DFT results

Q: What does PBEsol on r2SCAN geometries give for vacancy-assisted Hf migration in hexagonal C2 Si1 Ti3 [P6₃/mmc, #194] (substitutional on the Si site, paired with V_Si) (remark: not checked against measurements)?
A: The solute–vacancy binding energy (positive = attractive) is -0.05 eV.

Q: What does HSE06 on r2SCAN geometries give for a Ga atom (with a share of the trapped electrons; neighbours O at 1.91, 1.93 and 1.94 Å; nearest metal Zn at 2.37 Å; 4.08 Å from the defect) at an O vacancy holding one H (charge -1; as H on metal; the missing O was bonded to 2 Ga and 2 Zn; nearest metals Ga at 1.6 Å, Ga at 2.1 Å, Zn at 2.4 Å, Zn at 3.3 Å and Zn at 3.4 Å) in a-GaZnO (Ga:Zn = 2:1) (remark: such values missed their lab check; a learned potential made the glass; metals trap two of the electrons; includes a lasting rearrangement of the glass)?
A: The quadrupole interaction constant C_Q of the ⁷¹Ga nucleus is -32.4 MHz and the η (EFG) is 0.48.

Q: What does HSE06//r2SCAN+rVV10 give for the removal of one surface atom as GeO(g) on H/Si₀.₅Ge₀.₅(100)-(2×1) (one H per dimer atom) + 19.6 O(ads) per nm² (surface area of 1.23 nm² per cell) (remark: not checked against measurements; a rebuilt layer, which a real surface needn't reach; an upper bound; one random arrangement of the alloy)?
A: The removal energy at the easiest site found, with any ligands taken from the surface is 4.61 eV.

Q: What does DFT (r2SCAN) give for Nb(La) in bixbyite La₂O₃ (substitutional on Wyckoff letter d (multiplicity 24), surrounded by 6 oxygen atoms averaging 2.45 Å away) (remark: the spin is unsure)?
A: The no. of unpaired electrons for defect charge +2 is 0.0, the no. of unpaired electrons for defect charge +1 is 1, the no. of unpaired electrons for defect charge 0 is 0.0, the no. of unpaired electrons for defect charge -1 is 1, the no. of unpaired electrons for defect charge -2 is 2 and the local magnetic moment on the Nb atom in charge state +1, within its PAW sphere is 0.70 Bohr magnetons.

Q: What does DFT (r2SCAN) give for a Zn atom (bonded to 5 O at 1.96 to 2.34 Å) in a-In–Ga–Zn–O with cation ratio In:Ga:Zn = 4:1:1 (quenched structure 6, no defects) (remark: such values missed their lab check; a learned potential made the glass)?
A: The C_Q(⁶⁷Zn) is -15.5 MHz and the η (EFG) is 0.80.

Q: What does DFT (r2SCAN) give for an O atom (neighbours Ga at 1.83 Å (which has 4 O), Ga at 1.90 Å (4 O), Zn at 2.00 Å (4 O); 2.4 Å from the defect) at an O vacancy (charge +2; the missing O was bonded to 2 Ga and 1 Zn; nearest metals Ga at 2.3 Å, Zn at 2.4 Å, Ga at 2.6 Å, Ga at 3.5 Å and Ga at 3.6 Å) in amorphous In-Ga-Zn oxide (In:Ga:Zn = 1:4:1) (remark: such values missed their lab check; a learned potential made the glass)?
A: The ¹⁷O quadrupole coupling constant (C_Q) is 5.08 MHz and the η (EFG) is 0.75.

Q: What does r2SCAN+rVV10 give for monoclinic (P21/c) ZrO₂ with Y on 3.12% of cation sites and H on 1.56% of anion sites (zero stress, one Zr₃₁YO₆₃H special quasirandom structure (SQS))?
A: The mean q_B(Y) is 2.22 e, the mean q_B(Zr) is 2.68 e, the mean q_B(O) is -1.34 e and the mean q_B(H) is -0.64 e.

Q: What does RPBE on rescaled r2SCAN geometries give for a free-standing 0.43 nm thick (111) film of cubic Al1 Os1 [Pm-3m, #221] (thickness 5 atomic layers, two Al-terminated surfaces, T = 300 K, I ∥ [10-1]) (remark: not checked against measurements; functionals differ widely on its moments)?
A: The Sharvin conductance per width G_Sh/W at a Fermi-level offset of -0.2 eV is 6.48 G₀/nm, the Sharvin conductance per width G_Sh/W at a Fermi-level offset of -0.1 eV is 6.53 G₀/nm, the Sharvin conductance per width G_Sh/W at a Fermi-level offset of +0.1 eV is 5.41 G₀/nm and the Sharvin conductance per width G_Sh/W at a Fermi-level offset of +0.2 eV is 4.83 G₀/nm.